First-principles data

Ag2P2S7 (C2/m) | MACE-MPA-0 (machine-learned potential) | formation energy 0.1 eV/atom